With r2SCAN+rVV10 and r2SCAN, we obtain for Ag2In2SiSe6 [Cc] (remark: signs depend on the cell's orientation) an e31 coefficient of -0.02 C/m², an e32 coefficient of 0.08 C/m², an e33 coefficient of -0.31 C/m² and an e35 coefficient of -0.12 C/m².